Computed values

formula & space group & functional & D(E) averaged from about 0.4 eV below to about 0.4 eV above E$_{F}$ [states/eV per atom] \\
\hline
IrPdGe2 & Pmn21 & HSE06 hybrid DFT & 0.144 \\